crystal	symmetry	case	functional	remark	electron affinity [eV]	experimental value
SrRuO$_{3}$	P2$_{1}$/m	(0 0 1) surface plane, top layer O, then Sr, from the bulk band edges	r²SCAN	-	3.96	-
ThGeO$_{4}$	I4$_{1}$/amd	(1 1 0) surface plane, top layer 2 O, then ThGe, from the bulk band edges	HSE06	-	2.72	-
Ti3Ni4Sb4	I-42m	(001) surface, ending in 2 Ni over Sb, from the bulk band edges	HSE06	-	3.62	-
sodalite-type Mg$_{4}$P$_{6}$N$_{12}$S	-	(2 1 1) surface plane, top layer half a plane of N, then N, from the bulk band edges	r²SCAN	-	1.08	-
SrGa$_{2}$O$_{4}$	Ama2	(1 0 0) surface plane, top layer SrO, then GaO, from the bulk band edges	r²SCAN	-	2.83	-
Sc2VO4(AsO4)	I-4m2	(100) surface, ending in 2 O over Sc2VO4As, from the bulk band edges	HSE06	-	4.25	-
Co$_{3}$Sb$_{4}$O$_{6}$F$_{6}$	R3	(02$\bar{2}$1) surface plane, top layer half a plane of O$_{2}$F$_{2}$, then 2 Sb, from the bulk band edges	r2SCAN+U	-	3.38	-
rock-salt MgS	-	(2 1 0) surface plane, top layer half a plane of MgS, then MgS, from the bulk band edges	r²SCAN	-	2.27	-
GaAl2N3	Cm	(101) surface, ending in Ga2AlN3 over Al3N3, from the bulk band edges	r²SCAN	-	2.26	-
Bi$_{2}$In$_{4}$S$_{9}$	P2$_{1}$/m	(0 0 1) surface plane, top layer Bi, then S (out of InS$_{2}$), S, InS (out of InS$_{2}$) and In, from the bulk band edges	HSE06	-	2.20	-
GaRuO4	P21/c	(10-1) surface, ending in 2 O over GaRu, from the bulk band edges	r²SCAN	-	6.86	-
zinc-blende CdS	F-43m	(110) surface, ending in CdS over CdS, from the bulk band edges	HSE06	-	4.53	CdS (P63mc): electron affinity 4.5 eV
Ba$_{3}$SrMo$_{4}$O$_{16}$	P1	(0 1 $\bar{1}$) surface plane, top layer 2 Ba, then 2 O, from the bulk band edges	r²SCAN	-	1.30	-
Ba$_{2}$CoGe$_{2}$O$_{7}$	P$\bar{4}$2$_{1}$m	(1 0 0) surface plane, top layer O, then Ba, from the bulk band edges	HSE06	-	2.39	-
Ho$_{3}$PON$_{4}$	I4/mcm	(1 1 2) surface plane, top layer half a plane of P$_{2}$O$_{2}$, then N, from the bulk band edges	HSE06	4f levels left out	2.11	-
barium hexafluorostannate(011̄2)	R3̄	F-terminated, with F beneath, from the bulk band edges	HSE06	-	3.30	-
BaMgMnF$_{7}$	P2$_{1}$/c	(1 0 $\bar{3}$) surface plane, top layer half a plane of BaMgMnF$_{7}$, then BaMgMnF$_{7}$ and BaMgMnF$_{7}$, from the bulk band edges	r2SCAN+U	-	5.41	-
tavorite Fe(SO$_{4}$)F	C2/c	(1 0 $\bar{1}$) surface plane, top layer O, then FeSO$_{2}$F, from the bulk band edges	HSE06	-	5.98	-
SrZnV$_{2}$O$_{7}$	P2$_{1}$/c	(1 0 $\bar{2}$) surface plane, top layer O, then O and O, from the bulk band edges	HSE06	-	4.07	-
UO$_{2}$(SeO$_{3}$)	P2$_{1}$/m	(1 0 $\bar{1}$) surface plane, top layer 2 O, then O$_{2}$Se, from the bulk band edges	HSE06	-	4.99	-
Mg(VO)$_{2}$(PO$_{4}$)$_{2}$	P2$_{1}$/c	(0 1 1) surface plane, top layer O, then half a plane of Mg and VO, from the bulk band edges	r2SCAN+U	-	4.95	-
Mn2InCr3Se8	R-3m	(0001) surface, ending in half a plane of In over Mn, from the bulk band edges	HSE06	-	4.71	-
SbSiTe₃	R3̄, no. 148	(101̄4) facet, Te-terminated, with Te, Sb and Si beneath, from the bulk band edges	HSE06	-	4.04	-
Ag2AsOF5	Imm2	(110) surface, ending in F over Ag, from the bulk band edges	r²SCAN	-	4.98	-
SrAl$_{4}$O$_{7}$	C2/c	(1 1 0) surface plane, top layer AlO, then O, from the bulk band edges	r²SCAN	-	1.52	-
Ge$_{3}$O$_{4}$	P4$_{2}$/mbc	(1 0 0) surface plane, top layer Ge (out of GeO$_{2}$), then 2 O (out of GeO$_{2}$) and Ge, from the bulk band edges	r²SCAN	-	2.43	-
monazite-type SrCrO$_{4}$	-	(0 1 1) surface plane, top layer O, then O and Sr, from the bulk band edges	r²SCAN	-	4.42	-
Cu$_{2}$InAlSeS$_{3}$	P1	(1 0 0) surface plane, top layer Cu, then S, from the bulk band edges	HSE06	-	4.15	-
Ag2Ga2Se3S	C2	(001) surface, ending in Ag over Se, from the bulk band edges	HSE06	-	4.27	-
Sr2Pt3O8	R-3m	(20-25) surface, ending in Sr over 4 O, from the bulk band edges	r²SCAN	-	3.38	-
Li$_{2}$EuGeS$_{4}$	I$\bar{4}$2m	(1 1 0) surface plane, top layer half a plane of Li, then S, from the bulk band edges	r²SCAN	-	2.96	-
MgZnO2	Pmc21	(100) surface, ending in ZnO over MgO, from the bulk band edges	HSE06	-	3.76	-